DFT results

Compound  System  Theory  Ga-Si bond length of the newly formed bond in the product [Å]  C-Si bond length of the newly formed bond in the product [Å]
otherwise H-covered Si(001) with a (2×1) reconstruction  reaction Ga(CH3)3(g) → Ga(CH3)2* + CH3* (dissociative adsorption) at the two atoms of one dimer (bare Si and bare Si), 2.36 nm² surface cell  r²SCAN+rVV10  2.40  1.89